Simulation summary

Formula; Symmetry; Case; Method; Remark; Result
rhombohedral In7As2Sb5; R3m; -; DFT-PBE; -; formation energy from the elements -0.14 eV per atom
tetragonal SrCo2As2(101) surface; I4/mmm; 7.5 Å film; vdW-DF-cx; doubtful: it includes the strain energy of another functional's geometry; surface energy σ 1.26 J m-2
cubic SnGe(110) surface; F-43m; 8.7 Å film, hydrogen-capped; DFT-HSE06; -; computed minimum direct band gap 1.574 eV
orthorhombic MnVO4(100) surface; Cmmm; 9.4 Å film; DFT-PBEsol; -; surface energy σ 0.86 J m-2